Simulation summary

## NiCu8Al3 (C2), Li substituting for Cu (site 5 of 5), 1 in 32
r2SCAN+SOC results
remark: doubtful: it includes the strain energy of another functional's geometry
ΔE_sub: 0.11 eV

## monoclinic ZrO2 (P21/c), In substituting for Zr, 1 in 16
DFT-PBEsol results
remark: doubtful
ΔE_sub: 7.95 eV

## As2BaO8Zr (C2/m, monoclinic), Sr_Ba, substituted fraction x = 1/4
DFT-HSE06 results
remark: doubtful: it includes the strain energy of another functional's geometry
ΔE_sub: 0.38 eV

## intermetallic MgLaYAl (F-43m, cubic), Ba_La, substituted fraction x = 1/8
DFT-r2SCAN results
remark: doubtful: it includes the strain energy of another functional's geometry
ΔE_sub: 1.06 eV